DFT-HSE06 predicts that a neutral Ag-on-Sc antisite (AgSc) in GaAgSc2 (#123) (32-atom supercell, elemental reference states) (remark: doubtful: it includes the strain energy of another functional's geometry) has a formation energy of 0.96 eV.

MACE-MPA-0+D3(BJ) (machine-learned potential) gives neutral interstitial Na (Na_i) in Ga2Na2GeS6 (#43) (44-atom supercell, elemental reference states) a formation energy of -1.32 eV.

DFT-HSE06 predicts that neutral interstitial Sb (Sb_i) in ZrHfSbAs (#164) (32-atom supercell, elemental reference states) (remark: doubtful: it includes the strain energy of another functional's geometry) has a formation energy of 4.68 eV.

DFT-HSE06 gives a neutral Si-on-Rh antisite in ScRhCuSi2 (I-4m2) (25-atom cell, from the pure elements) (remark: doubtful: it includes the strain energy of another functional's geometry) a formation energy of 2.11 eV.

PET-MAD-S 1.6 (machine-learned potential) gives a neutral interstitial B atom (B_i) in Tl3Ca (#221) (Ca-rich environment, 32 atoms per supercell) a formation energy of 2.24 eV.

DFT-PBEsol gives a neutral vanadium vacancy defect (Va_V) in ZnRu2V (#123) (32-atom supercell, elemental reference states) a formation energy of 4.16 eV.

DFT-HSE06 predicts that a neutral La vacancy defect (VLa) (next to 1 La, 12 Ni and 3 Y) in Ni8YLa3 (#8) (36-atom supercell, elemental reference states) (remark: doubtful: it includes the strain energy of another functional's geometry) has a formation energy of -1.09 eV.

DFT-r2SCAN predicts that a neutral Ga vacancy in In3Ga2P2Sb3 (C2) (30-atom cell, from the pure elements) has a formation energy of 3.06 eV.

DFT-r2SCAN predicts that a neutral Al-on-Pd antisite in Ta2PdAl3 (P63/mmc) (36-atom cell, from the pure elements) has a formation energy of 1.27 eV.

DFT-PBEsol predicts that a neutral O vacancy defect (VO) (site 6 of 8) in NbTaAl2O8 (#8) (36-atom supercell, elemental reference states) has a formation energy of 6.68 eV.

DFT-r2SCAN predicts that a neutral Cu-on-Pt antisite (CuPt) (site 3 of 4) in Cu2Pt9W (#123) (48-atom supercell, elemental reference states) has a formation energy of 0.03 eV.

DFT-PBEsol gives a neutral Al-on-Nb antisite (AlNb) in Heusler AlCo2Nb (#225) (32-atom supercell, elemental reference states) a formation energy of -0.40 eV.